mBEEF run on monoclinic Mo2ReS4Se2 (No. 8) (remark: doubtful: it includes the strain energy of another functional's geometry) finished: formation enthalpy = -0.52 eV/atom
PET-OMat-S (machine-learned potential) run on hexagonal CoHf3Sb2Zr3 (No. 189) finished: formation enthalpy = -0.56 eV/atom